Simulation summary

## AlTa₂Nb₄ (space group C2/m, No. 12)
r2SCAN results
mean distance from the Al site to its 14 nearest neighbours: 3.025 Å